According to r2SCAN, CaFeP₂ (Cccm) has a heat of formation of -0.7 eV atom⁻¹. According to r2SCAN, Cu2MgO4 (I41/amd) has a heat of formation of -1.2 eV atom⁻¹. According to r2SCANh, HgWO₄ (C2/c) has a heat of formation of -1.7 eV atom⁻¹. As measured, HgWO4 (C2/c) has a formation enthalpy of -937 kJ/mol (298 K). According to r2SCAN, CsTlBaTe₃ (Cmcm) has a heat of formation of -1.1 eV atom⁻¹. According to r2SCAN, FeReO4 (P-1) has a heat of formation of -1.5 eV atom⁻¹. According to r2SCAN+rVV10, FeCl3 (R-3c) has a heat of formation of -1.1 eV atom⁻¹. In the lab, FeCl3 (R-3) shows a formation enthalpy of -399.7 kJ/mol, or -1.036 eV/atom (298 K). According to PBE, Cs2GeSe3 (C2/m) has a heat of formation of -0.9 eV atom⁻¹. According to r2SCAN, HfNbSi₄ (Amm2) has a heat of formation of -0.5 eV atom⁻¹. According to r2SCAN, Mg₈Rh₂Pt₃Sn₃ (Pm3̄m) has a heat of formation of -0.5 eV atom⁻¹. At the r2SCAN level, Y2PtTl (P4/mmm) shows a heat of formation of -0.9 eV atom⁻¹. According to HSE06, beta-Li2TiO3 (C2/c) has a heat of formation of -2.8 eV atom⁻¹. Experiment gives it a formation enthalpy of -2.8859 eV/atom (298.15 K). At the r2SCAN+rVV10 level, ordered CsSr₀.₅Ca₀.₅ThCl₇ (Cmcm) shows a heat of formation of -2.6 eV atom⁻¹. According to r2SCAN+U, Sr₃Fe₂W₂O₁₂ (P4̄) has a heat of formation of -2.5 eV atom⁻¹. According to r2SCAN+rVV10, CsLuS₂ (P6₃/mmc) has a heat of formation of -2.1 eV atom⁻¹. According to r2SCAN, MnPtGa (F4̄3m) has a heat of formation of -0.6 eV atom⁻¹. At the r2SCAN level, MnFe₂S₄ (Pc) shows a heat of formation of -0.7 eV atom⁻¹. At the r2SCAN level, Cs₁₂Cu₁₁O₁₂ (C2) shows a heat of formation of -1.1 eV atom⁻¹. At the r2SCAN level, CaZrN₂ (R3̄m) shows a heat of formation of -1.8 eV atom⁻¹. At the r2SCAN+rVV10 level, Ba₃In₂O₄S₂ (Amm2) shows a heat of formation of -2.2 eV atom⁻¹. At the r2SCAN+rVV10 level, ordered Cs₀.₅K₀.₅VCl₃ (P6₃/mmc) shows a heat of formation of -2.0 eV atom⁻¹. At the r2SCAN level, NaOsO₃ (P1̄) shows a heat of formation of -1.4 eV atom⁻¹. At the optB86b-vdW level, Ba₃Lu₂O₅Cl₂ (I4/mmm) shows a heat of formation of -3.3 eV atom⁻¹. At the r2SCAN+rVV10 level, Cu₁₃Ti₅Se₁₆ (I4̄) shows a heat of formation of -0.7 eV atom⁻¹. According to r2SCANh, BeAl₂SeS₃ (Pmn2₁) has a heat of formation of -1.2 eV atom⁻¹. At the r2SCAN level, ZnBe2N2 (R-3m) shows a heat of formation of -0.7 eV atom⁻¹. At the r2SCAN level, Li3Mg8Si4 (Pm-3m) shows a heat of formation of -0.1 eV atom⁻¹. According to r2SCAN, SrCd₂P₂ (P3̄m1) has a heat of formation of -0.8 eV atom⁻¹. According to r2SCAN+rVV10, CsRuO₃ (P6₃/mmc) has a heat of formation of -1.3 eV atom⁻¹. At the PBE level, Pb(IO₃)₂ (Aea2) shows a heat of formation of -0.5 eV atom⁻¹. Experimentally, Pb(IO3)2 (phase not stated) has a formation enthalpy of -118.4 kcal/mol, or -0.5705 eV/atom (298 K). At the r2SCAN+rVV10 level, TlCu₂Te₂ (I4/mmm) shows a heat of formation of -0.2 eV atom⁻¹. Measurements on TlCu2Te2 (I4/mmm) find a formation enthalpy of -94.3 kJ/mol (298 K, EMF). According to r2SCAN, KPrP₄O₁₂ (P2₁) has a heat of formation of -2.7 eV atom⁻¹. According to r2SCAN, Tl₂HfCl₆ (Fm3̄m) has a heat of formation of -1.8 eV atom⁻¹.